r2SCAN+rVV10 run on Ag2BaSiSe2S2 (Fmm2) finished: principal EFG component Vzz at the Si site = -1.23 ×10²¹ V/m², Si quadrupolar asymmetry parameter ηQ = 0.15, principal EFG component Vzz at the Se site = 21.9 ×10²¹ V/m², Se quadrupolar asymmetry parameter ηQ = 0.77, principal EFG component Vzz at the S site = 9.34 ×10²¹ V/m², S quadrupolar asymmetry parameter ηQ = 0.83
r2SCAN+rVV10 run on CdBiO2Br (P21/m) finished: O 2p electron count per atom (filled states) = 5.1, occupied O 2p band centre relative to the VBM = -2.35 eV, Br 4p electron count per atom (filled states) = 5.6, occupied Br 4p band centre relative to the VBM = -1.82 eV